r2SCAN+rVV10 gives a slab model of the orthorhombic Pca21 Hf$_{0.5}$Zr$_{0.5}$O$_{2}$ (100) surface (free-standing, 6 cation layers) (polarization along the c axis, alternating Hf/Zr layers, coverage of 2 H$_{2}$O per 26 Å² on each surface) (remark: not checked against measurements; sensitive to the arrangement of H; the k-mesh can miss a band edge) an electron affinity (polarization's negative face) of 1.95 eV.

one-shot HSE06 on r2SCAN+rVV10 orbitals and geometries predicts that a slab model of the orthorhombic Pca21 HfO$_{2}$ (110) surface (free-standing, 8 cation layers) (polar axis [001], 1 added O (peroxo) per side per 36 Å² cell) (remark: not checked against measurements; the k-mesh can miss a band edge) has an electron affinity (from the bulk band edge, mean of both faces) of 1.92 eV.